MgCd3HgSe5 in R3m was studied in DFT (r2SCAN), where its min. optical phonon freq. at Γ (imag. as negative) equals 19.71 cm-1, its lattice thermal conductivity (κxx + κyy + κzz)/3 at 300 K equals 1.754 W/(m K), its κ_lat ⊥ c at 300 K equals 2.200 W/(m K) and its Tr(κL)/3 at 300 K with zero isotopic mass variance equals 1.792 W/(m K).